Within RPBE//rev-vdW-DF2, Al(dmap) adsorbed on Al-terminated θ-CuAl2(001) (dmap: 1-dimethylamino-2-propoxide) (remark: the same calculation in rev-vdW-DF2 missed its lab check) is found to have an energy of formation from Al(s), CH4(g), H2O(g), NH3(g) and H2(g) of 4.56 eV.
Within DFT-HSE06, near-interfacial nitrogen vacancy in the Si2N2O/Si(001) system (0.7 Å into the amorphous Si2N2O from interface 2, at a site bonded to 3 Si, Fermi level at the VBM of Si, against N2 molecules) (remark: one site in one model; the defect moves or rebonds away from this site; not checked against measurements) is found to have a ΔEf, charge state +1 of 0.61 eV, a ΔEf, charge state 0 of 1.92 eV and a ΔEf, charge state -1 of 2.92 eV.
CH3CH2CH2C adsorbed on Rh(111) was studied in RPBE//rev-vdW-DF2 (remark: the same calculation in rev-vdW-DF2 missed its lab check), where its energy of formation from CH4(g) and H2(g) equals 3.28 eV.
Within optB88-vdW//rev-vdW-DF2, the Mo2N(001) slab (β phase, Mo/N termination) with Mo(NH)(OH)Cl2 adsorbed (remark: the same calculation in rev-vdW-DF2 missed its lab check; the program warned about an electronic state) is found to have an energy of formation from Mo(s), HCl(g), NH3(g), H2O(g) and H2(g) of -5.43 eV.
Al/Ir-terminated IrAl(110) with adsorbed Al(C2H5) was studied in optB88-vdW//rev-vdW-DF2 (remark: the same calculation in rev-vdW-DF2 missed its lab check), where its E_f [reference phases: Al(s), CH4(g), H2(g)] equals -0.64 eV.
Within RPBE//rev-vdW-DF2, WO(C2H4)F3 on the (110) surface of tungsten (remark: the same calculation in rev-vdW-DF2 missed its lab check) is found to have an energy of formation from W(s), CH4(g), HF(g), H2O(g) and H2(g) of -1.16 eV.
IrF on B-precovered Ir(211) (16.4 B/nm²) (1.09 nm² cell) was studied in rev-vdW-DF2 (remark: this method missed its lab check on clean surfaces), where its E_f [reference phases: Ir(s), HF(g), H2(g)] equals -0.82 eV and its change in adsorption energy relative to the clean surface (positive = weaker binding) equals -0.58 eV.
SiH2I on the Si-terminated tetragonal MoSi2(112) surface at an initial O coverage of 12.1 atoms/nm² (1.24 nm² cell) was studied in RPBE//rev-vdW-DF2 (remark: the same calculation in rev-vdW-DF2 missed its lab check on clean surfaces; the surface itself rearranges; the layer has a lower arrangement that the search missed; may include a further rebuilding of the surface), where its reaction energy to form it from the gases SiH4, HI and H2 equals -0.35 eV and its change in adsorption energy relative to the clean surface (positive = weaker binding) equals 0.78 eV.